Calculated properties

Calculations on In2ScYN4 (space group R3m, rhombohedral) with DFT-r2SCAN yield an enthalpy of formation of -1.01 eV atom⁻¹.

Experimentally, CoAl (B2, Pm-3m) has a density of 6.14 g/cm³ (from lattice parameters). With DFT-r2SCAN, we obtain for CoAl (space group Pnma, orthorhombic) a ρ_calc of 6.102 g cm⁻³, an avg. NN distance r_NN of 2.431 Å, a unit cell dimension a of 4.699 Å, a b lattice parameter of 4.049 Å, a lattice constant c of 4.916 Å and an average Al-site bond length (11 nearest neighbors) of 2.545 Å.

Calculations on ZrPbO3 (space group R-3c, rhombohedral) with DFT-HSE06 yield an enthalpy of formation of -2.57 eV atom⁻¹.

Calculations on In2AsP (space group P4/nmm) with PET-OMAD-S (machine-learned potential) yield an atomic volume of 21.5 Å3/atom.

With HISS, we obtain for Fe2InSi (space group P4/mmm) (spins alternating (110) planes) (remark: doubtful: it includes the strain energy of another functional's geometry) a relative energy vs. the run started from ferromagnetic order of 31.65 meV per Fe atom.

Calculations on CdHgSTe (space group R3m, rhombohedral) with SevenNet-0 (machine-learned potential) (remark: without LO-TO splitting) yield a highest-frequency Γ mode without LO–TO splitting of 232 cm^-1.

When MoS2 (P63/mmc) is measured, the electron mass is 0.85 m_e (approximate, electron-doped surface layer, density of order 1e13 cm-2, ARPES). With rev-vdW-DF2, we obtain for 3R-MoS2 an electron band mass of 0.64 m0.

With MACE-MPA-0 (machine-learned potential), we obtain for Y3Ni4Ge4 (space group Immm) an atomic volume of 17.1 Å3/atom.

With OFR2, we obtain for TaCsF6 (space group R-3m, rhombohedral) (remark: doubtful) an electron band mass of 7.57 m0.

Calculations on Sc2SiS (space group R-3m, rhombohedral) with SevenNet-l3i5 (machine-learned potential) yield an incompressibility of 92 GPa.

Calculations on CrMgRbF6 (space group P312, trigonal) with DFT-HSE06 yield a magnetic moment of 0.33 Bohr magnetons per atom.

Calculations on Zn3AuPdNi (space group I4/mmm, tetragonal) (under biaxial strain of -0.75% in the (110) plane) with DFT-HSE06 yield a calculated energy gap of 0.00 eV.

Calculations on AuCd-type PtMo (under biaxial strain of -1.5% in the (001) plane) with MEAM (force field) yield a strain energy of 9.087 meV atom⁻¹ and an avg. in-plane stress (+ = tension) of -6.417 GPa.

With MACE-MPA-0 (machine-learned potential), we obtain for ZnSrOTe (space group P6_3mc, hexagonal) a c44 of 15.61 GPa, a polycrystalline Poisson's ratio ν (Hill average) of 0.292, a longitudinal sound velocity v_l (polycrystalline) of 3.679 km s⁻¹, a polycrystalline shear wave velocity of 1.996 km s⁻¹ and an elastic Debye temperature θ_D of 229.8 K.

With TM, we obtain for Ni12Pt3Co (space group P4/mmm, tetragonal) a density of states N(E) averaged over approximately E_F ± 0.4 eV of 1.279 states/eV per atom, a DOS spin polarization near E_F of -61.80 % and a maximum spin magnetic moment on a single atom of 1.886 μ_B.

With optB88-vdW, we obtain for SnZnAu2La (space group P4/nmm, tetragonal) (remark: doubtful) a density of states N(E) averaged over approximately E_F ± 0.2 eV of 0.296 states/eV per atom.